Within PET-MAD-S 1.6 (machine-learned potential), Hg₂BaP₂ (P3̄m1, no. 164) is found to have a Hill-averaged shear modulus GH of 25.89 GPa, a Hill-averaged Young's modulus of 66.85 GPa, a C11 of 107.2 GPa, a C12 of 29.15 GPa, a C13 of 34.42 GPa and a C33 of 74.23 GPa. Within HSE06 hybrid DFT, Ti₄Bi₂NaLiO₁₂ (Amm2, no. 38) is found to have a calculated bandgap energy of 3.9 eV. Within DFT-LDA, MoV₂S₂Se₄ (P3m1, no. 156) is found to have a magnetic moment per atom of 0.0 Bohr magnetons per atom. XeF2 (I4/mmm) was studied in rVV10, where its E_f equals -0.7 eV atom⁻¹. As measured, it has a formation enthalpy of -164 kJ/mol (solid, 298 K). Hg₂Pd₄Mg₃ (P3̄m1, no. 164) was studied in r2SCAN meta-GGA, where its E_f equals -0.5 eV atom⁻¹. SnCu₆O₈ (Fm3̄m, no. 225) (at a pressure of 1.5 GPa) was studied in DFT (PBEsol), where its density of electronic states g(E) within roughly 0.4 eV on either side of the Fermi level equals 0.434 states/eV per atom. Within vdW-DF2, Nb₂PdS₆ (C2/m, no. 12) is found to have a calculated bandgap energy of 0.0 eV. NiCo₈ (I4/mmm, no. 139) was studied in TM, where its magnetic moment per atom equals 1.6 Bohr magnetons per atom.